When the (100) surface plane of In2MgSr2 in No. 127 (11.9 Å thick layer) is calculated with HISS, the computed band gap is 0.00 eV.